compound  system  method  remark  e²qQ/h of ⁴⁵Sc [MHz]
4H-silicon carbide  nearest-neighbor Sc_Si–As_Si pair, 4H polytype, charge +1, spin 1/2, on the hexagonal site of Si and the quasi-cubic site of Si, about Cs symmetry, nucleus: Sc with 5 C at 2.09 to 2.89 Å, part of the defect, 2.16 Å from the atom with the most spin  PBEsol on HSE06 geometries  not checked against measurements  13.4